Computed values

Q: What does PBEsol+DMFT give for a neutral Zn-site vacancy in Cr1 Ru2 Zn1 (space group P4/mmm, no. 123) (32-site supercell)?
A: The largest lasting moment of a d shell in the paramagnet is 0.775 μB and the largest instantaneous moment of a d shell is 2.160 μB.

Q: What does DFT-LDA give for a two-dimensional (2D) nanosheet of Bi1 Sb2 Sc1 Se6 (space group Cm, no. 8) (1-layer-thick film) (remark: doubtful)?
A: The electron affinity is 4.74 eV.

Task: estimate the HSE result for ordered Rb0.5K0.5Mg3CdP3 (space group Fmm2, no. 42).
Answer: formation energy -0.60 eV per atom

Task: estimate the DFT-LDA result for a sheet of HfTeHI (space group R3m) (1 layer).
Answer: hole mass (harmonic mean over directions) 0.824 m_e

Q: What does HSE give for the (100) surface of Mo1 V10 (space group C2/m, no. 12) (10.6 Å thick) (remark: doubtful: it includes the strain energy of another functional's geometry)?
A: The surface energy is 2.81 J/m².

Q: What does r²SCAN give for a Ga atom occupying an Au lattice site in Au1 Ru1 Ta1 (space group I4mm, no. 107) (1 in every 9 substituted)?
A: The lattice constant a is 3.320 Å, the lattice constant c is 8.826 Å, the mean distance from the doped site to its 10 nearest neighbours is 2.760 Å and the change in volume per atom is -0.726 %.

Q: What does r²SCAN give for the (001) surface of MoAl2 (space group Cmcm) (11.0 Å film)?
A: The surface energy is 2.39 J/m².

Q: What does PBEsol+DMFT give for Co1 Fe3 Ge3 Ni2 (space group Amm2, no. 38)?
A: The largest lasting moment of a d shell in the paramagnet is 2.041 μB and the largest instantaneous moment of a d shell is 2.409 μB.

Task: estimate the GGA-PBEsol result for Ca3PtGa3Sn2 (space group P-62m).
Answer: formation energy -0.67 eV per atom

Task: estimate the GGA-PBEsol result for a neutral Ge-on-Te antisite defect in a sheet of Ge1 Te1 (Te-rich case, periodic cell with 32 atoms).
Answer: formation energy 1.32 eV

Q: What does HSE give for the (100) surface of W4Mo (space group I4/m) (3.5 Å film) (remark: doubtful: it includes the strain energy of another functional's geometry)?
A: The surface energy is 3.77 J/m².

Task: estimate the r2SCAN0 result for a Sn atom occupying a Te lattice site (site 1 of 5) in In2Te5(I) (doped with 5% tin).
Answer: theoretical widest gap near the Fermi level 1.619 eV and theoretical gap between filled and empty levels 1.619 eV